DFT results

orthorhombic SnPb2SSeTe in Amm2, no. 38
functional: r²SCAN+SOC
remark: doubtful: the cell and its end members may not have kept one structure
formation energy referenced to the I4mm phases of Pb3SSeTe and Sn3SSeTe: -4.200 meV per atom